According to r2SCAN+rVV10, wurtzite-structure Al₀.₆₇Sc₀.₃₃N with 8.33% of its cation sites occupied by Ga (film orientation (0001), +2% biaxial strain, Al₂₈Sc₁₆Ga₄N₄₈ simulation cell, one quasi-random structure) has an effective coordination number of N of 3.8 and a mean bond length of N of 1.966 Å.
At the r2SCAN+rVV10 level, magnesium- and zirconium-codoped wurtzite AlN, with 16.7% and 16.7% of cation sites occupied, respectively (0 GPa, Al₃₂Mg₈Zr₈N₄₈ quasirandom supercell, single configuration) shows an effective coordination number of N of 3.8 and a mean bond length of N of 1.943 Å.
At the r2SCAN+rVV10 level, zinc- and tin-codoped wurtzite GaN, with 12.5% and 12.5% of cation sites occupied, respectively (0 GPa, Ga₃₆Zn₆Sn₆N₄₈ quasirandom supercell, single configuration) shows an effective coordination number of N of 3.9 and a mean bond length of N of 1.969 Å.
According to r2SCAN+rVV10, beryllium- and zirconium-codoped wurtzite GaN, with 8.33% and 8.33% of cation sites occupied, respectively (0 GPa, Ga₄₀Be₄Zr₄N₄₈ quasirandom supercell, single configuration) has an effective coordination number of N of 3.9 and a mean bond length of N of 1.943 Å.
According to r2SCAN+rVV10, zb-GaN:Mg,Nb with Mg on 33.3% and Nb on 16.7% of cation sites (0 GPa, Ga₂₄Mg₁₆Nb₈N₄₈ quasirandom supercell, single configuration) has an effective coordination number of N of 3.8 and a mean bond length of N of 1.983 Å.
According to r2SCAN+rVV10, layered hexagonal phase of AlN containing boron at 16.7% and yttrium at 16.7% of the cation sites, constrained to stay flat (0 GPa, Al₃₂B₈Y₈N₄₈ quasirandom supercell, single configuration) has an effective coordination number of N of 2.7 and a mean bond length of N of 1.755 Å.
According to r2SCAN+rVV10, layered hexagonal (held flat) Al0.83Sc0.17N with Y on 2.08% of the cation sites (stress-free, one quasi-random Al39Sc8YN48 cell) has an effective coordination number of N of 4.6 and a mean bond length of N of 1.985 Å.
At the r2SCAN+rVV10 level, wurtzite GaN with Be on 25% of the cation sites and Sn on 25% of the cation sites (stress-free, one quasi-random Ga24Be12Sn12N48 cell) shows an effective coordination number of N of 3.8 and a mean bond length of N of 1.925 Å.